Computed values

decomposition of surface-bound MoOCl4 to surface-bound MoOCl3 and Cl on Mo(110) with 3.6 coadsorbed C2H5 per nm², 1.12 nm² cell by harmonic transition-state theory on RPBE//rev-vdW-DF2 (remark: the layer rearranges into a higher form than its reference, and a lower one may exist; may be too fast, as any rise to the separated fragments isn't counted) -> log10(s_r) at 300 °C, with s_r the reactive sticking coefficient without blocking by the layer 0.0
decomposition of surface-bound NH3 to surface-bound NH2 and H on Ru(10-15) with 5.9 coadsorbed C2H5 per nm², 1.35 nm² cell by harmonic transition-state theory on RPBE//rev-vdW-DF2 (remark: the layer has a lower arrangement that the search missed; the layer rearranges into a higher form than its reference, and a lower one may exist; the search may have missed a lower arrangement of the layer; any barrier to entering the layer is left out) -> log10(s_r) at 300 °C, with s_r the reactive sticking coefficient without blocking by the layer -12.9